DFT results

| Crystal | System | Theory | Remark | Surface-modification-induced change in vacuum level relative to the electrostatic potential at the slab center [eV] |
|---|---|---|---|---|
| AlN(10-10), with one F on each top Al and one H on each top N, after adsorbing 4.3 HF per nm² | surface area of 0.93 nm² per cell | r²SCAN+rVV10 | a rebuilt layer, which a real surface needn't reach | -0.83 |